| crystal | space group | case | theory | result |
|---|---|---|---|---|
| hexagonal HfCoGa | #189 | -3% biaxial strain in the (10-10) plane | DFT (PBEsol) | mean density of states in a window of roughly ±0.2 eV centred on E<sub>F</sub> 0.693 states/eV per atom; total energy per atom referenced to zero strain 25.08 meV atom⁻¹; average in-plane stress (σ<sub>xx</sub> + σ<sub>yy</sub>)/2 (tensile > 0) -9.480 GPa |
| ZrMoCoSi2 | I-4m2 | +1% biaxial strain in the (001) plane, other dimensions held | DFT (PBEsol) | mean density of states in a window of roughly ±0.2 eV centred on E<sub>F</sub> 1.033 states/eV per atom; spin polarization near the Fermi level -25.72 %; max. atomic spin moment m<sub>s</sub> 0.721 μ_B; total energy per atom referenced to zero strain 3.390 meV atom⁻¹; average in-plane stress (σ<sub>xx</sub> + σ<sub>yy</sub>)/2 (tensile > 0) 3.553 GPa |
| MoTl2B2 | Imm2 | - | DFT (PBEsol) | mean density of states in a window of roughly ±0.2 eV centred on E<sub>F</sub> 0.387 states/eV per atom |
| cubic Au<sub>3</sub>Pb | #225 | - | r2SCAN meta-GGA | mean density of states in a window of roughly ±0.2 eV centred on E<sub>F</sub> 0.265 states/eV per atom; average band velocity magnitude at E<sub>F</sub> 10.50 10⁵ m/s |
| ScInNb<sub>2</sub>S<sub>4</sub>Se<sub>4</sub> | - | atomically thin sheet | DFT (PBE) | mean density of states in a window of roughly ±0.2 eV centred on E<sub>F</sub> 0.183 states/eV per atom |
| NaCl-type BAs | - | - | WC | mean density of states in a window of roughly ±0.2 eV centred on E<sub>F</sub> 0.393 states/eV per atom; average band velocity magnitude at E<sub>F</sub> 12.26 10⁵ m/s; energy difference ΔE with respect to the zincblende phase 850.0 meV atom⁻¹ |
| monoclinic HfSnP<sub>2</sub>I<sub>2</sub> | #6 | - | PBE+D3(BJ) | mean density of states in a window of roughly ±0.2 eV centred on E<sub>F</sub> 0.321 states/eV per atom |
| WMo3N4 | P-6m2 | - | DFT (PBE) | mean density of states in a window of roughly ±0.2 eV centred on E<sub>F</sub> 0.369 states/eV per atom; VRH shear modulus G 218.7 GPa; aggregate Young's modulus Y (VRH) 543.3 GPa; elastic stiffness coefficient c<sub>11</sub> 618.1 GPa; elastic stiffness coefficient c<sub>12</sub> 204.8 GPa; elastic stiffness coefficient c<sub>13</sub> 198.1 GPa |